DFT results

Calculations on H2O adsorbed on α-cristobalite SiO2(101) with 4.9 Si-H per nm² (coverage 0.61 per nm², intact) with rev-vdW-DF2//r²SCAN+rVV10 (remark: not checked against measurements) yield an E_ads (negative for stable adsorption) of -0.22 eV.
Calculations on HCl on hydroxylated m-ZrO2(-111) (2.3 terminal OH, 2.3 bridging OH, 2.3 H2O per nm²) (associative (non-dissociative) adsorption at 0.75 nm⁻²) with rev-vdW-DF2//r²SCAN+rVV10 (remark: not checked against measurements; at best metastable, as a reacted form is lower in r2SCAN+rVV10) yield an E_ads (negative for stable adsorption) of -0.41 eV.
With ωB97M-V//r²SCAN+rVV10, we obtain for CF2 adsorbed on bare GaAs(110) (coverage 0.74 per nm², intact) (remark: the same calculation in r2SCAN+rVV10 missed its lab check; a bond of the surface opens) an E_ads (negative for stable adsorption) of -1.09 eV.
With RPBE-D3//r²SCAN+rVV10, we obtain for HF on Si(100)-(2×1) with each dimer atom capped by a single H (associative (non-dissociative) adsorption at 0.85 nm⁻²) (remark: not checked against measurements) an E_ads (negative for stable adsorption) of -0.15 eV.